DFT results

At the r²SCAN+rVV10 level, the reaction Ge-H* + Ru(dmbd)(CO)3 → Ge-Ru(CO)3(dmbd·H)* (Ru(dmbd)(CO)3 = tricarbonyl(2,3-dimethylbutadiene)ruthenium) on dimerized (100) face of Si₀.₅Ge₀.₅ (2×1 reconstruction, every dimer atom singly H-terminated) (supercell area of 1.22 nm²) (remark: one random arrangement of the alloy) shows a final-state (FS) bond length of the new H–C bond of 1.13 angstrom and a final-state (FS) bond length of the new Ru–Ge bond of 2.59 angstrom. At the transition-state theory on rev-vdW-DF2//r²SCAN+rVV10 level, the reaction C5H15N2Si* → CH3* + C4H12N2Si* at a full inhibitor layer of tris(dimethylamino)(methyl)silane (bound by SiMe(NMe2)3 → SiC5H15N2* + C2H6N*; 1.3 per nm²) on clean Mo(110) (supercell area of 1.54 nm²) (remark: r2SCAN+rVV10 missed its lab check on layers' densities and losses; a higher saddle may lie on the way; the products may lie far above their lowest places; with estimated vibrations) shows a log10 of the reverse rate constant in s⁻¹ at 250 °C of 8.1.